Computed values

At the an optimally tuned hybrid with spin-orbit coupling level, Mg₂HfTiO₆ (space group #146) shows a theoretical E_gap of 6.44 eV.